{"compound": "CSn5", "space_group": "P3m1, #156", "method": "GGA-PBEsol", "resistivity times mean free path, ρλ (along c) [10⁻¹⁶ Ω m²]": 61.66}
{"compound": "NVW", "space_group": "P4/nmm, #129", "method": "GGA-PBEsol", "resistivity times mean free path, ρλ (along c) [10⁻¹⁶ Ω m²]": 48.89}
{"compound": "Zr2NbCN2", "space_group": "I4mm", "method": "GGA-PBEsol", "resistivity times mean free path, ρλ (along c) [10⁻¹⁶ Ω m²]": 19.81}
{"compound": "rutile O2Ru", "system": "P = 1.5 GPa", "method": "GGA-PBE", "resistivity times mean free path, ρλ (along c) [10⁻¹⁶ Ω m²]": 11.54}
{"compound": "AlB2", "space_group": "P6/mmm, #191", "method": "GGA-PBE", "resistivity times mean free path, ρλ (along c) [10⁻¹⁶ Ω m²]": 6.748}
{"compound": "MoSe2TaTe2", "space_group": "P3m1, #156", "method": "PBE+D3(BJ)", "resistivity times mean free path, ρλ (along c) [10⁻¹⁶ Ω m²]": 565.1}
{"compound": "C3HfTaV", "space_group": "P3m1, #156", "system": "using the VTaNbC3 cell parameters", "method": "GGA-PBEsol", "resistivity times mean free path, ρλ (along c) [10⁻¹⁶ Ω m²]": 17.94}
{"compound": "AuCuSnSb", "space_group": "P3m1", "system": "on the lattice of AuCuSnBi", "method": "GGA-PBE", "resistivity times mean free path, ρλ (along c) [10⁻¹⁶ Ω m²]": 14.38}
{"compound": "InNi3", "space_group": "I4/mmm, #139", "method": "GGA-PBEsol", "resistivity times mean free path, ρλ (along c) [10⁻¹⁶ Ω m²]": 6.812}
{"compound": "Ge2LaPd2", "space_group": "I4/mmm, #139", "system": "using the CaPd2Ge2 cell parameters", "method": "GGA-PBEsol", "resistivity times mean free path, ρλ (along c) [10⁻¹⁶ Ω m²]": 8.422}
{"compound": "CN2Ta2V", "space_group": "P3m1, #156", "method": "GGA-PBEsol", "remark": "doubtful", "resistivity times mean free path, ρλ (along c) [10⁻¹⁶ Ω m²]": 112.7}
{"compound": "Ta2VN3", "space_group": "P-6", "system": "on the lattice of Ta2NbN3", "method": "GGA-PBE", "resistivity times mean free path, ρλ (along c) [10⁻¹⁶ Ω m²]": 34.34}
{"compound": "LaRhSi3", "space_group": "I4mm, #107", "system": "using the LaRhGe3 cell parameters", "method": "GGA-PBEsol", "resistivity times mean free path, ρλ (along c) [10⁻¹⁶ Ω m²]": 19.30}
{"compound": "AlCu", "space_group": "R-3m, #166", "method": "GGA-PBE", "resistivity times mean free path, ρλ (along c) [10⁻¹⁶ Ω m²]": 9.442}
{"compound": "C2HfVW", "space_group": "R3m, #160", "method": "GGA-PBEsol", "resistivity times mean free path, ρλ (along c) [10⁻¹⁶ Ω m²]": 15.43}
{"compound": "In3Ni2", "space_group": "P-3m1, #164", "method": "GGA-PBE", "resistivity times mean free path, ρλ (along c) [10⁻¹⁶ Ω m²]": 19.41}